Computed values

| Compound | System | Theory | Remark | Film thickness from the topmost atom of the uncoated substrate to the topmost atom of the monolayer, ignoring hydrogen [Å] |
|---|---|---|---|---|
| clean Mo(110) | ordered monolayer of the thiol C8H18S (R-SH → RS* + ½ H2, R = octyl), Γ = 3.58 molecules nm⁻², 1/cell | rev-vdW-DF2 | this kind of calculation missed its lab check | 8.8 |
| unfunctionalized Cu2O(111) | ordered monolayer of the carboxylic acid C13H10O2 (R-COOH → RCOO* + H*, R = biphenyl-4-yl, H* on a surface anion), Γ = 4.84 molecules nm⁻², 3/cell | rev-vdW-DF2 | this kind of calculation missed its lab check; a non-stoichiometric surface may be more stable; not every molecule is bonded to the surface; protons moved, so the layer isn't quite the equation's product; includes a rearrangement of the surface | 10.8 |
| clean Cu(111) | ordered monolayer of the alcohol C12H26O (R-OH → RO* + ½ H2, R = dodecyl), Γ = 3.64 molecules nm⁻², 1/cell | rev-vdW-DF2 | this kind of calculation missed its lab check | 11.8 |
| bare anatase TiO2(101) | ordered monolayer of the carboxylic acid C7H6O2 (R-COOH → RCOO* + H*, R = phenyl, H* on a surface anion), 3.45 molecules per nm², 2 per cell | rev-vdW-DF2 | this kind of calculation missed its lab check | 5.3 |